Formula & Symmetry & System & Theory & Result \\
\hline
PdAg3 & Pmmn & neutral Ag vacancy (site 1 of 2), 32-atom cell & HISS & density of states within about 0.4 eV of the Fermi energy 0.193 states/eV per atom \\
AlB2-type yttrium diboride & - & Sb-on-Y substitution (Sb$_\text{Y}$), 1 out of 18 & MS1 & density of states within about 0.4 eV of the Fermi energy 0.271 states/eV per atom \\
Pb5SnSe5S & Pm & - & hybrid DFT (HSE06) & calculated electronic band gap 0.5 eV \\
Sn3Ge4C & P3m1 & neutral C vacancy, 32-atom cell & DFT (r2SCAN) & density of states within about 0.4 eV of the Fermi energy 0.218 states/eV per atom \\